Simulation summary

formula & symmetry & case & method & work function [eV] \\
\hline
Al$_{2}$EuGe & Pnma, No. 62 & (001) slab, terminated by Al over EuGe & r2SCAN & 3.84 \\
D019 Co$_{3}$W & P6$_{3}$/mmc, No. 194 & (10-10) slab, terminated by 2 Co over WCo & r2SCAN & 4.73 \\
Ga$_{2}$Pd$_{3}$NiLa$_{2}$ & P3m1, No. 156 & (10-10) slab, terminated by 2 Ga over LaNiPd & r2SCAN & 4.13 \\
Pt$_{2}$MgCaSi$_{2}$ & P-3m1, No. 164 & (10-10) slab, terminated by PtSi over PtSi & r2SCAN & 4.69 \\
Cu$_{3}$NbP$_{4}$O$_{16}$ & Pm, No. 6 & (100) slab, terminated by 2 O over O and Cu & r2SCAN & 7.79 \\
Sb3AsSe6 & P21/m & (10-2) surface, ending in Se over Se and SbAsSe3 & r2SCAN+rVV10 & 4.84 \\
CuNdGe$_{2}$ & Cmcm, No. 63 & (010) slab, terminated by Nd over Ge & r2SCAN & 2.35 \\
Cu$_{2}$EuKTe$_{4}$ & P4mm, No. 99 & (100) slab, terminated by KCuTe$_{2}$ over EuCuTe$_{2}$ & r2SCAN+rVV10 & 3.96 \\